Computed values

Crystal & Symmetry & System & Theory & Density of states within about 0.2 eV of the Fermi level [states/eV per atom] \\
\hline
MgNi$_{6}$Ge$_{6}$ & P6/mmm & (10-11) facet, 11.4 Å slab & HISS & 0.266 \\
AgCu$_{2}$ & - & (11-20)-oriented film, t$_{film}$ ≈ 8 Å, surface ∥ parent {211}_cubic, outermost Ag → Pt & HISS & 0.195 \\